Q: What does DFT (PBE) give for H4 K1 Na3 in Pm-3m, no. 221?
A: The bulk modulus B is 20 GPa.

Q: What does GFN1-xTB (tight binding) give for As5 In7 P2 in R3m, no. 160?
A: The bulk modulus B is 57 GPa.

Task: estimate the PET-OMat-S (machine-learned potential) result for Hg1 Sn1 Ti2 in Pmmm, no. 47.
Answer: bulk modulus B 101 GPa

Q: What does DFT (PBEsol) give for As1 Ba1 Ni2 P1 in I4mm, no. 107?
A: The bulk modulus B is 78 GPa.

Task: estimate the DFT (PBEsol) result for Mo1 N5 W4 in Amm2, no. 38.
Answer: bulk modulus B 399 GPa

Q: What does PET-OMat-S (machine-learned potential) give for Al5PSb2As2 in Cm?
A: The bulk modulus B is 61 GPa.

Q: What does MACE-MPA-0+D3(BJ) (machine-learned potential) give for TiSiO4 in I41md?
A: The bulk modulus B is 258 GPa.

Q: What does DFT (PBEsol) give for Al1 In2 O6 Sc1 in R3, no. 146?
A: The bulk modulus B is 181 GPa.

Task: estimate the Stillinger-Weber (force field) result for Cd5 Hg1 S3 Te3 in Pm, no. 6.
Answer: bulk modulus B 50 GPa

Q: What does MACE-MPA-0 (machine-learned potential) give for Al2 As4 Ga4 P1 Sb1 in C2, no. 5?
A: The bulk modulus B is 67 GPa.

Task: estimate the PET-OMAD-S (machine-learned potential) result for Al1 As2 Ga3 P2 in Pm, no. 6.
Answer: bulk modulus B 72 GPa

Q: What does SevenNet-l3i5 (machine-learned potential) give for Ga1 In1 Li2 O4 in C2221, no. 20?
A: The bulk modulus B is 71 GPa.

Q: What does SevenNet-l3i5 (machine-learned potential) give for Ge1 Hf1 O8 Ti1 Zr1 in P2, no. 3?
A: The bulk modulus B is 176 GPa.

Task: estimate the MACE-MPA-0 (machine-learned potential) result for Al3 As1 In2 Sb4 in R3m, no. 160.
Answer: bulk modulus B 47 GPa

Q: What does rigid-ion Morse (force field) give for O6 Si1 Sn1 Zn2 in R3, no. 146?
A: The bulk modulus B is 218 GPa.

Task: estimate the r2SCAN meta-GGA result for ZnHgTe2 in P-4m2.
Answer: bulk modulus B 45 GPa